Calculated properties

| crystal | symmetry | system | functional | remark | result |
|---|---|---|---|---|---|
| LaNi2In | #166 | - | SevenNet-0 (machine-learned potential) | - | bulk modulus 69 GPa |
| Ti2TaMoS8 | Imm2 | - | rev-vdW-DF2 | - | volume 19 Å³/atom |
| InGa4AlSb6 | #3 | Sn-for-Sb substitution (next to 1 Al, 2 Ga and 1 In), 1 out of 24 | hybrid DFT (HSE06) | - | theoretical gap between filled and empty levels 0.000 eV |
| CaGa3Al | #107 | Ge-for-Al substitution, 1 out of 9 | hybrid DFT (HSE06) | - | substitution energy 0.2 eV |
| La2Sc2In2O | I4/mmm | - | DFT (r2SCAN) | doubtful: the average over energy may be far from the value at the Fermi level itself, and can even change the other way | density of states within about 0.4 eV of the Fermi level 0.560 states/eV per atom |
| WReS2Se2 | #8 | 2D form, 1-layer | DFT (LDA) | - | density of states within about 0.2 eV of the Fermi level 0.426 states/eV per atom |
| Mg5Pd4In4 | #2 | neutral interstitial B, supercell of 26 atoms | DFT (r2SCAN) | - | largest shift of a host atom 0.399 Å |
| La4Pd2Ag5 | #10 | (100) surface, 14.8 Å thick layer | mBEEF | - | work function 3.5 eV |
| Ta2NbP | - | (010)-oriented slab, slab thickness of about 14 Å, indexed in the ordered cell, Nb atoms nearest the surface replaced with Zr | hybrid DFT (HSE06) | - | theoretical band gap 0.0 eV |
| NpAu2Si2 | I4/mmm | neutral Au-on-Si antisite, 25-atom cell | DFT (PBEsol) | - | mean outward shift of the defect site's first shell of neighbours 0.114 Å; largest shift of a host atom 0.172 Å |
| Zn7Al | C2/m | neutral Zn vacancy (next to 12 Zn), 32-atom cell, Al-rich | hybrid DFT (HSE06) | doubtful: it includes the strain energy of another functional's geometry | defect formation energy 0.2 eV |
| Y2ZnGeN4 | Pm | S substituting for N (next to 2 Ge), 1 in 16 | r²SCAN+D3(BJ)-ATM | - | substitution energy -1.9 eV |
| Mg5Pd4Sn | P4/mmm | Al substituting for Mg (site 3 of 3), 1 in 20 | DFT (r2SCAN) | - | substitution energy 0.2 eV |
| PtTe | #194 | Sb-for-Pt substitution, 1 out of 16 | DFT (r2SCAN) | doubtful: two programs disagree under PBEsol | substitution energy 1.3 eV |
| KAg2VO4 | I-42m | (100) surface, 5.8 Å film | DFT (PBEsol) | - | electron affinity 4.2 eV |
| GaAl3N3As | P3m1 | (11-20) surface, 4.9 Å film | HSE03+SOC | - | theoretical band gap 1.4 eV |
| BaSiF6 (barium hexafluorosilicate) | #225 | neutral Ba vacancy, supercell of 32 atoms | DFT (PBEsol) | - | net spin moment of the cell 2 μB; largest spin moment on one atom 0.188 μB |
| Ti3Co4Al | Fmmm | - | r²SCAN+rVV10 | - | density of states within about 0.4 eV of the Fermi level 0.416 states/eV per atom; spin polarisation near the Fermi level 86.26 %; largest spin moment on one atom 1.202 μB |
| alpha-nickel molybdate | - | Zn-for-Ni substitution (site 2 of 2), 1 out of 4 | AM05 | - | net spin moment of the cell 6 μB; largest spin moment on one atom 1.493 μB |
| Sc2NiAs | - | (010)-oriented slab, slab thickness of about 9 Å, indexed in the ordered cell, Ni atoms nearest the surface replaced with Pt | hybrid DFT (HSE06) | - | theoretical band gap 0.0 eV |
| Sc4AgZn2Al | #166 | - | PET-MAD-S 1.6 (machine-learned potential) | - | shear modulus (Hill average) 42.86 GPa; Young's modulus (Hill average) 107.7 GPa; elastic constant C11 144.4 GPa; elastic constant C12 45.06 GPa; elastic constant C13 31.36 GPa; elastic constant C33 159.2 GPa |
| Mg2TiSiN4 | #31 | - | hybrid DFT (HSE06) | - | lattice constant a 6.367 Å; lattice constant b 5.687 Å; lattice constant c 5.044 Å |
| Cd6SSe5 | #157 | neutral S antisite on the Se site (site 1 of 2), 36 atoms per supercell, pure elements as reference | r²SCAN+D4 | doubtful: it includes the strain energy of another functional's geometry | defect formation energy -0.2 eV |
| IrNi2 | #139 | (001) surface, 20.6 Å thick layer | HSE12 | - | density of states within about 0.2 eV of the Fermi level 0.792 states/eV per atom |
| Ru5Rh | #155 | (10-10) surface, 4.0 Å thick layer | DFT (r2SCAN) | - | density of states within about 0.2 eV of the Fermi level 1.469 states/eV per atom |
| Sc5Pt4Ga | #123 | (110) surface, 4.6 Å thick layer | DFT (PBEsol) | - | work function 3.7 eV |
| Co2Ni | #139 | (110) surface, 6.9 Å thick layer | DFT (r2SCAN) | - | net moment 1.5 μB/atom |
| Ba2InSbO6 | Fm-3m | Hg substituting for In, 1 in 4 | DFT (r2SCAN) | - | lattice constant a 8.337 Å; mean distance from the doped site to its 6 nearest neighbours 2.234 Å; change in volume per atom 1.495 % |
| Cs2SnBrI3 | Immm | (100) surface, 14.4 Å film | DFT (LDA) | - | electron affinity 3.5 eV |
| AlB2-type magnesium diboride | - | Nb-for-Mg substitution, 12.5% Nb substitution | r²SCAN+D3(BJ)-ATM | - | density of states within about 0.4 eV of the Fermi level 0.257 states/eV per atom |
| Ta4Al5 | #139 | - | mBEEF | - | density of states within about 0.4 eV of the Fermi level 0.405 states/eV per atom |
| Mg3Rh2Zn4 | #12 | (100) surface, 8.3 Å thick layer | optB88-vdW | - | work function 3.5 eV |